{"formula": "Mg₂VO₄ (magnesium vanadium oxide)", "sg": "Fd-3m, #227", "case": "Au atom occupying a vanadium lattice site, 1 out of 4", "xc": "DFT (r2SCAN)", "density of states within about 0.4 eV of the Fermi level [states/eV per atom]": 0.219, "largest spin moment on one atom [μB]": 0.524}
{"formula": "Hf2NbSiC4", "sg": "Pmc21", "xc": "mBEEF", "density of states within about 0.4 eV of the Fermi level [states/eV per atom]": 0.325}
{"formula": "ZrBi intermetallic", "sg": "P2₁3, #198", "case": "(001) surface, 11.5 Å thick film", "xc": "DFT (LDA)", "density of states within about 0.4 eV of the Fermi level [states/eV per atom]": 0.703}
{"formula": "Mo1 Nb1 S2 Se2", "sg": "P3m1, #156", "xc": "DFT (LDA)", "density of states within about 0.4 eV of the Fermi level [states/eV per atom]": 0.401}
{"formula": "Ti6CN2", "sg": "P42/mnm", "xc": "DFT (r2SCAN)", "density of states within about 0.4 eV of the Fermi level [states/eV per atom]": 0.504}
{"formula": "Ti2Zn5Sn", "sg": "Pbam", "case": "Mo substituting for Ti, 1 in 8", "xc": "hybrid DFT (HSE06)", "density of states within about 0.4 eV of the Fermi level [states/eV per atom]": 0.308}
{"formula": "Zr2Ta2MoC5", "sg": "Cm", "case": "P substituting for C (next to 6 Ta), 1 in 15", "xc": "vdW-DF", "density of states within about 0.4 eV of the Fermi level [states/eV per atom]": 0.361}
{"formula": "Co₄NiPtAl₆ intermetallic", "sg": "C2/m, #12", "xc": "DFT-PBEsol", "density of states within about 0.4 eV of the Fermi level [states/eV per atom]": 0.478, "spin polarisation near the Fermi level [%]": 16.06, "shear modulus (Hill average) [GPa]": 92.58, "Young's modulus (Hill average) [GPa]": 238.4, "highest zone-centre vibration of the computed cell [cm⁻¹]": 402.3, "largest spin moment on one atom [μB]": 0.541}
{"formula": "kotulskite (PdTe)", "case": "Bi atom occupying a Pd lattice site, dopant: Bi, 6.25%", "xc": "DFT-PBEsol", "density of states within about 0.4 eV of the Fermi level [states/eV per atom]": 0.520}
{"formula": "Hf1 S3 Sn1 Te1", "sg": "Cm, #8", "xc": "HSE06+D3(BJ)", "density of states within about 0.4 eV of the Fermi level [states/eV per atom]": 0.036}
{"formula": "Sn3Si4C3", "sg": "Cm", "case": "neutral Si vacancy (next to 3 Si), 30-atom cell", "xc": "DFT-PBEsol", "density of states within about 0.4 eV of the Fermi level [states/eV per atom]": 0.247}
{"formula": "Hf₂ZrC₃ (hafnium zirconium carbide)", "sg": "P-3m1, #164", "case": "Nb atom occupying a Zr lattice site, dopant: Nb, 25%", "xc": "DFT (LDA)", "density of states within about 0.4 eV of the Fermi level [states/eV per atom]": 0.189}
{"formula": "SrAuAl₆ intermetallic", "sg": "P4/mmm, #123", "xc": "r²SCAN+SOC", "density of states within about 0.4 eV of the Fermi level [states/eV per atom]": 0.219}
{"formula": "Sc4Au3Sn", "sg": "R-3m", "case": "Zn substituting for Sn, 1 in 4", "xc": "DFT-PBEsol", "density of states within about 0.4 eV of the Fermi level [states/eV per atom]": 0.853}
{"formula": "Cd2 Pb1 Se1 Sn2 Te4", "sg": "Cmmm, #65", "xc": "DFT-PBEsol", "density of states within about 0.4 eV of the Fermi level [states/eV per atom]": 0.180}
{"formula": "Ti8Ir2Ga", "sg": "C2/m", "xc": "DFT-PBEsol", "density of states within about 0.4 eV of the Fermi level [states/eV per atom]": 1.122, "shear modulus (Hill average) [GPa]": 56.13, "Young's modulus (Hill average) [GPa]": 150.3, "Poisson's ratio (Hill average)": 0.339, "longitudinal speed of sound in a polycrystal [km/s]": 5.297, "transverse speed of sound in a polycrystal [km/s]": 2.617}
{"formula": "Ag₅Cu₄ intermetallic", "sg": "I4/mmm, #139", "case": "Ni atom occupying a Cu lattice site (8-fold site), dopant: Ni, 6.25%", "xc": "hybrid DFT (HSE06)", "density of states within about 0.4 eV of the Fermi level [states/eV per atom]": 0.259}
{"formula": "V₃Co intermetallic", "sg": "Pm-3n, #223", "case": "Cu atom occupying a Co lattice site, 1 out of 8", "xc": "DFT-PBEsol", "density of states within about 0.4 eV of the Fermi level [states/eV per atom]": 1.104}
{"formula": "Ag₃ZnAl₆ intermetallic", "sg": "P-3m1, #164", "xc": "SCAN+rVV10", "density of states within about 0.4 eV of the Fermi level [states/eV per atom]": 0.317}
{"formula": "Ti5WRu6", "sg": "Immm", "xc": "DFT (LDA)", "density of states within about 0.4 eV of the Fermi level [states/eV per atom]": 0.833}
{"formula": "Sn3Ge7Si2", "sg": "C2", "xc": "DFT (LDA)", "density of states within about 0.4 eV of the Fermi level [states/eV per atom]": 0.089}
{"formula": "C3 Ge1 Hf4", "sg": "P6₃/mmc, #194", "xc": "DFT (LDA)", "density of states within about 0.4 eV of the Fermi level [states/eV per atom]": 0.209}
{"formula": "ordered SnSe₁.₅Te₀.₅", "sg": "Pm, #6", "case": "Sb atom occupying a Sn lattice site (next to 5 Se and 1 Te), 1 out of 8", "xc": "rVV10", "remark": "doubtful: it relaxed to a cell whose proportions differ from the given one's by over 8%", "density of states within about 0.4 eV of the Fermi level [states/eV per atom]": 0.459}
{"formula": "Cu₄In intermetallic", "sg": "C2/c, #15", "xc": "DFT (LDA)", "density of states within about 0.4 eV of the Fermi level [states/eV per atom]": 0.290}
{"formula": "Pd5In6", "sg": "C2/m", "case": "Au substituting for Pd (site 3 of 3), 1 in 15", "xc": "hybrid DFT (HSE06)", "density of states within about 0.4 eV of the Fermi level [states/eV per atom]": 0.262}
{"formula": "Nb2MoCu", "sg": "P4/mmm", "case": "W substituting for Mo, 1 in 8", "xc": "BEEF-vdW", "density of states within about 0.4 eV of the Fermi level [states/eV per atom]": 0.774}
{"formula": "Mg₃Y₃Cu₂Ga intermetallic", "sg": "P-62m, #189", "xc": "DFT-PBEsol", "density of states within about 0.4 eV of the Fermi level [states/eV per atom]": 0.734}
{"formula": "Ru7Co5", "sg": "P3m1", "case": "Fe substituting for Ru (site 5 of 7), 14.3% Fe", "xc": "DFT-PBEsol", "remark": "not the ground state; doubtful", "density of states within about 0.4 eV of the Fermi level [states/eV per atom]": 1.126, "spin polarisation near the Fermi level [%]": -8.11, "net spin moment of the cell [μB]": 5.457, "largest spin moment on one atom [μB]": 1.430}
{"formula": "Sr₄PtAg intermetallic", "sg": "P4/mmm, #123", "case": "Hg atom occupying an Ag lattice site, 1 out of 4", "xc": "r²SCAN+SOC", "density of states within about 0.4 eV of the Fermi level [states/eV per atom]": 0.702}
{"formula": "TaVGa intermetallic", "sg": "Imma, #74", "xc": "BEEF-vdW", "density of states within about 0.4 eV of the Fermi level [states/eV per atom]": 0.764}
{"formula": "Mg₃Si₂ (magnesium silicide)", "sg": "P4/mbm, #127", "case": "Al atom occupying a Si lattice site, 1 out of 16", "xc": "r²SCAN+SOC", "density of states within about 0.4 eV of the Fermi level [states/eV per atom]": 0.252}
{"formula": "HfTa₄VC₄ (hafnium tantalum vanadium carbide)", "sg": "P2/m, #10", "case": "neutral Ta vacancy (site 1 of 2), cell size N_atoms = 30", "xc": "DFT (LDA)", "density of states within about 0.4 eV of the Fermi level [states/eV per atom]": 0.394}